Simulation summary

(101) surface of α-cristobalite SiO₂ with 4.9 Q³ silanols per nm², reaction O-SiH2(NEt2)* + NH2 → O-SiH2(NEtCHMe)* + NH3 (hydrogen abstraction by a radical; following O-H* + SiH2(NEt2)2 → O-SiH2(NEt2)* + HNEt2; the grafted Si is bonded to one O of the surface), A_cell = 1.63 nm² by RPBE//r2SCAN+rVV10 (remark: not checked against measurements; no other adsorption site was searched) → energy of adsorption of the unreacted species (exothermic taken as negative) 0.00 eV
self-trapped holes (a peroxide at charge +2) in amorphous In-Ga-Zn oxide (In:Ga:Zn = 3:1:1), on atoms within a few Å of an O site at the top of the valence band, originally bonded to Zn at 1.96 Å, In at 1.99 Å, In at 2.23 Å by DD-PBE0 (remark: a learned potential made the glass; not checked against measurements, and a related check on crystals missed; one site in one model) → E_CBM - E(2+/0) 1.66 eV, E(2+/0) - E_VBM 1.34 eV
amorphous In-Ga-Zn oxide (In:Ga:Zn = 5:1:6), O atom (bonded to 4 Zn; 2.95 Å from the defect) at an O vacancy holding one H (charge -1; as H on metal; the missing O was bonded to 2 In and 2 Zn; nearest metals In at 1.6 Å, In at 1.9 Å, In at 2.5 Å, Zn at 2.5 Å and Zn at 2.8 Å) by HSE06 on r2SCAN geometries (remark: such values missed their lab check; a learned potential made the glass; it may ionize in a larger cell; metals trap two of the electrons, and in HSE06 such forms are almost never as stable as charge +1; includes a lasting rearrangement of the glass) → nuclear quadrupole coupling constant C_Q of ¹⁷O -3.86 MHz
gas-phase fragmentation of the rearranged MoI₅⁺ cation to I⁺ and neutral MoI₄ by ωB97M-V//ωB97X-D3(BJ) (remark: not checked against measurements; includes a large, rough spin-orbit shift; a ground state's spin is unsure) → fragmentation energy at 0 K 2.54 eV
elementary step MoON* → MoN* + O* on β-Mo₂N(001) (Mo/N termination) by rev-vdW-DF2 (remark: this method puts whole depositions too far uphill) → reaction energy at infinite separation of the adsorbed species 0.82 eV
gas-phase reaction HfHF₃⁻ → HfF₃ + H⁻ by ωB97M-V//ωB97X-D3(BJ) (remark: not checked against measurements) → fragmentation energy at 0 K 2.89 eV
clean W(110) surface, reaction PhPO3H2 → C6H6O3P* + H* (by C-H scission; PhPO3H2 = phenylphosphonic acid), at a gas pressure of 10 Pa, in a 1.13 nm² simulation cell by transition-state theory on optB88-vdW//r2SCAN+rVV10 (remark: r2SCAN+rVV10 missed its lab check on sticking probabilities; assumes that the H is carried off; with estimated vibrations) → common logarithm of the net per-site reaction rate in s⁻¹ at 150 °C, competition from other reactions ignored 2.9, common logarithm of the net per-site reaction rate in s⁻¹ at 250 °C, competition from other reactions ignored 4.2, common logarithm of the net per-site reaction rate in s⁻¹ at 350 °C, competition from other reactions ignored 4.2, common logarithm of the net per-site reaction rate in s⁻¹ at 450 °C, competition from other reactions ignored 4.2
polar orthorhombic (Pca2_1) HfO₂, La on 6.25% of cation sites, Gd on 6.25% of cation sites, compensating O vacancies on 3.12% of O sites, zero pressure, one Hf₂₈La₂Gd₂O₆₂ SQS by HSE (remark: the polar phase is strongly distorted) → mean strain-clamped static permittivity, electronic plus ionic 23.1, static dielectric constant along the long a axis at fixed strain 19.6, static dielectric constant along b at fixed strain 23.6, static k value along the polar c axis at fixed strain 26.0
gold (space group Fm3̄m, cubic), 1/6[112̄](111) slip, in-plane biaxial strain of −2% (negative = compressive) by RPBE on r2SCAN geometries (remark: not checked against measurements) → unstable stacking fault energy γ_usf with relaxation only normal to the slip plane 34.0 mJ/m², γ-surface energy at the full slip vector, atoms relaxed only perpendicular to the slip plane 8.2 mJ/m²
gaseous pivalic acid (tBuCOOH), C atom (bonded to 3 H and C; one of 3 alike), isolated molecule by r2SCAN+rVV10 → internuclear distance of the carbon-hydrogen bond 1.09 angstrom, r(C-C) 1.54 angstrom
(0001) surface of β-Si₃N₄ with NH₂ and NH coverages of 6.0 and 6.0 nm⁻², C atom (in C2H11AlHfN3; bonded to 3 H and Al; C-Al 2.00 Å) of the adsorbed product of the step Hf-N-H* + AlMe3 → Hf-N-AlMe2* + CH4 (earlier: HfCl4 binds at N-H and loses Cl as HCl, then NH3 replaces the grafted group's Cl with NH2, releasing HCl (three times)), 0.67 nm⁻² coverage by r2SCAN on r2SCAN+rVV10 geometries (remark: the product may have lower forms) → C Bader charge (ground state) -0.68 e, final-state partial charge on C from Bader analysis, including the charge of the core hole -1.30 e, extra electrons in the adsorbate's Bader volumes with the core hole relative to the ground state (overestimate of charge transfer) 0.11
N out-diffusion at the Ru(0001) surface, weakest-bound of 6 N adatoms per supercell (10.5 atoms/nm²), from its preferred site 2.15 to 4.3 Å below the surface to its preferred subsurface site in the top 2.15 Å, others still adsorbed by r2SCAN+rVV10 on rescaled rev-vdW-DF2 geometries (remark: not checked against measurements) → overall classical barrier height (ZPE excluded) 1.16 eV
aqueous-phase reaction of F⁻ with SiH₂(OH)–OSiH₃ (HSQ cluster model) that breaks the Si–O bond, associative pathway, 3 additional explicit waters, etchant concentration 1 mol/L by DLPNO-CCSD(T)/CBS//B3LYP-D4 plus ωB97M-V/SMD solvation (remark: this method missed its lab check; no saddle was found, so a constrained structure stands in for it) → Gibbs energy of the Si–O cleavage transition state (TS2) at 25 °C measured from the reactants at infinite separation 65.3 kJ/mol
HI adsorbate on the Si termination of hexagonal MoSi₂(101̄1) by detailed balance with unit sticking on r2SCAN+rVV10//rev-vdW-DF2 (remark: the same calculation in rev-vdW-DF2 missed its lab check on binding energies; some starts fell apart, so it may be short-lived) → log10(kd/s⁻¹) for desorption at 200 °C 11.5, log10(kd/s⁻¹) for desorption at 300 °C 12.0, log10(kd/s⁻¹) for desorption at 400 °C 12.3
reaction Hf(CH3NCH2)(N(CH3)2)* → Hf(N(CH3)2)* + CH3NCH2* on Hf/N-terminated HfN(100) by optB88-vdW//rev-vdW-DF2 (remark: this method puts whole depositions too far uphill; the program warned about an electronic state) → reaction energy at infinite separation of the adsorbed species 1.30 eV
La-substituted polar orthorhombic ZrO₂ with La on 6.25% of cation sites and 1.56% of the O sites vacant to compensate it, film orientation (001), biaxial strain +2%, alloy model: one Zr₃₀La₂O₆₃ SQS, domain state: single, tensor axes: 1 = long axis, 3 = P direction from the fluorite reference by r2SCAN+rVV10 (remark: not checked against measurements) → elastic modulus C11 221 GPa, elastic modulus C22 327 GPa, elastic modulus C33 321 GPa, elastic modulus C23 102 GPa, elastic modulus C13 66 GPa, elastic modulus C12 66 GPa
amorphous InGaZnO4, In atom (bonded to 6 O; to 5 O without the defect; 3.86 Å from the defect) at interstitial H (charge -1; as H on metal; nearest metals In at 1.7 Å, Ga at 1.9 Å, Ga at 2.9 Å, In at 3.4 Å and In at 3.5 Å) by r²SCAN (remark: such values missed their lab check, which had only other elements; a learned potential made the glass; usually not the lowest form at this charge) → indium-115 quadrupolar coupling C_Q -190 MHz, ηQ 0.33
H* on Ir(111) with 5.8 pre-adsorbed O* per nm², slab cell with a surface area of 1.03 nm² by rev-vdW-DF2 → nearest surface Ir distance from adsorbate H 1.60 angstrom
Al(CH₃)₃* → Al(CH₃)₂* + CH₃* on Al/Co-terminated CoAl(110) by harmonic transition-state theory on rev-vdW-DF2 (remark: this method missed its lab check on barriers; it probably has a faster way to split; DFT didn't follow the whole path) → log10 of the forward rate coefficient in s⁻¹ at 200 °C 11.9, log10 of the forward rate coefficient in s⁻¹ at 300 °C 12.0, log10 of the forward rate coefficient in s⁻¹ at 400 °C 12.0, log10 kb (s⁻¹ per site, unit coverages) at 300 °C 5.1, log10 γ at 300 °C, γ = reaction probability per gas-surface collision 0.0
Cl at the bcc Mo Σ5 (310)[001] symmetric tilt GB, preferred segregation site, areal solute density 1/0.78 nm⁻² by r²SCAN → shortest Cl-Mo distance from the solute 2.46 angstrom, Bader charge of solute Cl -0.83 e, Cl solute Voronoi volume 16.5 Å^3
wurtzite AlN with Zn on 16.7% of the cation sites and Hf on 16.7% of the cation sites, (0001) film at +3% biaxial strain, one quasi-random Al32Zn8Hf8N48 cell, single domain by GGA-PBEsol (remark: not checked against measurements) → elastic modulus C11 273 GPa, elastic modulus C12 116 GPa, elastic modulus C13 117 GPa, elastic modulus C33 178 GPa, elastic modulus C44 102 GPa
niobium nitride (space group P6̄m2, hexagonal), H bound to the N vacancy, H with 6 Nb and 2 N neighbors, including N vacancy formation, chemical potentials from gaseous H₂ for H and the pure element for N by PBEsol on rescaled r2SCAN geometries (remark: not checked against measurements) → heat of solution without zero-point correction 4.63 eV, solution energy including r2SCAN zero-point energy 4.63 eV
non-crystalline In–Ga–Zn oxide with [In]:[Ga]:[Zn] = 3:2:1, O atom (bonded to 2 In and 1 Ga at 1.91 to 2.11 Å), defect-free, melt-quenched sample 1 by r2SCAN with semicore states (remark: such values missed their lab check; a learned potential made the glass) → nuclear quadrupole coupling constant C_Q of ¹⁷O 6.02 MHz
the gas-phase reaction RhF2 → RhF + F by PBE0-D3(BJ) → d(Rh-F) to the leaving ligand in the reactant 1.838 angstrom, total Wiberg-Mayer bond order to the leaving ligand 0.71, relaxed force constant of the dissociating bond 419 N/m, q_Bader(leaving ligand) in the reactant -0.60 e, bond snapping energy (electronic, unrelaxed fragments) 444 kJ/mol
gas-phase dissociation TaCl4(acac) → TaCl3(acac) + Cl, acac: acetylacetonato by B2GP-PLYP-D3(BJ)//ωB97X-D3(BJ) (remark: not checked against measurements) → bond dissociation energy (BDE) at 0 K 3.80 eV
CNH* → NH* + C* on Si-terminated tetragonal WSi₂(112) by r2SCAN+rVV10//rev-vdW-DF2 (remark: the same calculation in rev-vdW-DF2 missed its lab check; the surface itself rearranges; the barrier may be too low, as DFT didn't follow the whole path) → activation barrier relative to the adsorbed reactant 0.96 eV
Ru6 cluster on Ag(111), unreacted with the surface by GGA-PBEsol (remark: the same calculation in r2SCAN+rVV10 missed its lab check; the program warned about an electronic state) → energy of the heaped or upright form less the flat-lying form -0.84 eV
aqueous equilibrium [AuCl2]⁻ + Cl⁻ ⇌ [AuCl3]²⁻ by ωB97M-V/SMD//B3LYP-D4 with no outer waters (remark: this method missed its lab check; the method's mean absolute error on like measurements is 8.1 log units) → log10 K_assoc at T = 25 °C -9.2, ΔrG° at 25 °C 52.7 kJ/mol
In-Ga-O in the amorphous phase (In:Ga at. ratio 1:1), H atom (of a hydroxyl; nearest O at 1.038 and 1.46 Å; its O has Ga at 1.86 Å (which has 4 O), In at 2.14 Å (5 O)) at interstitial H (charge +1; as a hydroxyl; nearest metals Ga at 2.4 Å, In at 2.7 Å, Ga at 2.8 Å, In at 2.9 Å and In at 3.1 Å) by r²SCAN (remark: such values missed their lab check, which had only other elements; a learned potential made the glass; includes a lasting rearrangement of the glass) → ²H quadrupolar coupling constant (C_Q) 0.123 MHz, ηQ 0.15
Si adatom on the Ir/Si-terminated (010) surface of MnP-type IrSi, surface reconstruction not considered by RPBE + transition-state theory with r2SCAN vibrations (remark: the same calculation in r2SCAN missed its lab check on pure metals' adatoms; the perfect crystal would probably distort at 0 K; this ideal face wouldn't be stable in equilibrium; the crystal distorts easily, so it may depend on the cell) → log10 of the surface-defect hopping diffusivity in cm²/s at 300 °C, transverse to [100] -9.6
an N vacancy near the interface of Si2N2O on Si(001), 3.2 Å into the amorphous Si2N2O from interface 2, at a site bonded to 3 Si by HSE (remark: one site in one model; one charge is only metastable; this method missed its lab check) → energy of the +1/0 charge transition level above the valence-band maximum of silicon 1.28 eV, trap depth below the Si conduction band, +1/0 transition -0.16 eV, (+1/0) charge transition level above the VBM of amorphous Si₂N₂O 2.95 eV, trap depth below the conduction band of amorphous Si₂N₂O, +1/0 transition 2.05 eV
amorphous Si2N2O with 1.7 NH2, 3.4 OH and 3.4 NH per nm², reaction Mo(CO)6 → Mo(CO)5* + CO, 1.18 nm² cell by ωB97M-V//r2SCAN+rVV10 (remark: r2SCAN+rVV10 missed its lab check on barriers; its edge-sharing tetrahedra may be unusually reactive; one patch of a glass that a learned potential made; the slab has a lower form) → barrier height measured from the adsorbed state 1.22 eV, ETS relative to the separated reactants 0.54 eV